Calculated properties

Q: What does r2SCAN meta-GGA give for orthorhombic MgZn2O3 (Imm2)?
A: The Fröhlich coupling α of the electrons is 0.99, the binding of the electrons' large polaron is 74.0 meV, the Fröhlich coupling α of the holes is 2.61, the binding of the holes' large polaron is 200.2 meV, the electronic permittivity behind the polarons is 3.70 and the static permittivity behind the polarons is 7.6.